First-principles data

- pyrite-type osmium dioxide, r2SCAN-relaxed structure: r2SCAN + Boltzmann transport with a constant mean free path (remark: this method missed its lab check) 295 K ordinary Hall coeff. (low field, − for electrons, + for holes) 5.79 ×10⁻¹⁰ m³/C